Computed values

According to r2SCAN, tetragonal Hf-Mn-Pt compound Hf2MnPt9 (P4/mmm) has a states at the Fermi level per eV per atom of its element (Hf 5d) of 0.18, a states at the Fermi level per eV per atom of its element (Mn 3d) of 0.19 and a states at the Fermi level per eV per atom of its element (Pt 5d) of 0.58.